Simulation summary

r2SCAN+rVV10, averaged at 300 K predicts that monoclinic indium arsenate (#13) has a mean hole mass of 5.03 mₑ.

r2SCAN, without spin-orbit coupling, averaged at 300 K, over all directions predicts that Zn2Be2Se3S (Pmn21) has a mean hole mass of 0.64 mₑ.

r2SCAN+rVV10, without spin-orbit coupling, averaged at 300 K, over all directions gives tetragonal lithium gallium selenide (#122) a mean hole mass of 0.74 mₑ.

a calculation of effective masses (r2SCAN on HSE06+D3's structure, without spin-orbit coupling) predicts that tetragonal ordered In₀.₇₅Ga₀.₂₅N (#121) has a mean hole mass of 0.94 mₑ, a hole mass in the lightest direction of 0.89 mₑ, a hole mass in the heaviest direction of 0.97 mₑ, a density-of-states mass of the holes of 2.05 mₑ, a holes' distance to the next band at their edge of 0.00 eV and a holes' least distance to the next band, among the states near their edge of 0.00 eV.

r2SCAN+rVV10, without spin-orbit coupling, averaged at 300 K, over all directions gives CsPrMgTe3 (Cmcm) a mean hole mass of 0.62 mₑ.

r2SCAN, averaged at 300 K, over all directions predicts that orthorhombic Ga(NH₂)F₂ (#62) has a mean hole mass of 2.27 mₑ.

r2SCAN, averaged at 300 K, over all directions predicts that rhombohedral NaDyO₂ (#166) has a mean hole mass of 2.99 mₑ.

r2SCAN+rVV10, averaged at 300 K gives ZnSn(BO3)2 (R-3) a mean hole mass of 1.78 mₑ.